Compound	Symmetry	Method	Result
Nb$_{3}$Sc$_{2}$MgN$_{6}$	C2/m, monoclinic	r²SCAN	imaginary part of the interband dielectric function at 3 eV 6.7; imaginary part of the interband dielectric function at 5 eV 4.9
RhZr	Cmcm, orthorhombic	r²SCAN	imaginary part of the interband dielectric function at 0.5 eV 65; imaginary part of the interband dielectric function at 0.75 eV 35; imaginary part of the interband dielectric function at 1 eV 23; imaginary part of the interband dielectric function at 1.25 eV 19; imaginary part of the interband dielectric function at 1.5 eV 20; imaginary part of the interband dielectric function at 2 eV 22
HfTi2P	Cmcm	r²SCAN	imaginary part of the interband dielectric function at 0.5 eV 34; imaginary part of the interband dielectric function at 0.75 eV 37; imaginary part of the interband dielectric function at 1 eV 35; imaginary part of the interband dielectric function at 1.25 eV 29; imaginary part of the interband dielectric function at 1.5 eV 28; imaginary part of the interband dielectric function at 2 eV 19
Fe$_{4}$ZrB$_{4}$	P4$_{2}$/nmc, tetragonal	r²SCAN	imaginary part of the interband dielectric function at 3 eV 15; imaginary part of the interband dielectric function at 5 eV 9.6
IrRuNi$_{2}$	I$\bar{4}$m2, tetragonal	r²SCAN	imaginary part of the interband dielectric function at 3 eV 19; imaginary part of the interband dielectric function at 5 eV 5.6
Ir$_{4}$YCa	F$\bar{4}$3m, cubic	r²SCAN	imaginary part of the interband dielectric function at 0.5 eV 53; imaginary part of the interband dielectric function at 0.75 eV 70; imaginary part of the interband dielectric function at 1 eV 49; imaginary part of the interband dielectric function at 1.25 eV 53; imaginary part of the interband dielectric function at 1.5 eV 54; imaginary part of the interband dielectric function at 2 eV 36
Nb3VC2As2	P3m1	r²SCAN	imaginary part of the interband dielectric function at 3 eV 15; imaginary part of the interband dielectric function at 5 eV 11
Pt$_{15}$PdMg$_{4}$	P4/mmm, tetragonal	r²SCAN	imaginary part of the interband dielectric function at 0.5 eV 90; imaginary part of the interband dielectric function at 0.75 eV 82; imaginary part of the interband dielectric function at 1 eV 58; imaginary part of the interband dielectric function at 1.25 eV 39; imaginary part of the interband dielectric function at 1.5 eV 32; imaginary part of the interband dielectric function at 2 eV 21
YPdAuSn	F-43m	r²SCAN	imaginary part of the interband dielectric function at 3 eV 6.8; imaginary part of the interband dielectric function at 5 eV 9.2
SnInMg	I4mm, tetragonal	r²SCAN	imaginary part of the interband dielectric function at 3 eV 5.8; imaginary part of the interband dielectric function at 5 eV 1.4
Al$_{2}$Fe$_{9}$Nb	P4/mmm, tetragonal	r²SCAN	imaginary part of the interband dielectric function at 3 eV 17; imaginary part of the interband dielectric function at 5 eV 7.4
Hf$_{4}$ScN$_{4}$	I4/m, tetragonal	r²SCAN	imaginary part of the interband dielectric function at 0.5 eV 66; imaginary part of the interband dielectric function at 0.75 eV 45; imaginary part of the interband dielectric function at 1 eV 35; imaginary part of the interband dielectric function at 1.25 eV 29; imaginary part of the interband dielectric function at 1.5 eV 22; imaginary part of the interband dielectric function at 2 eV 21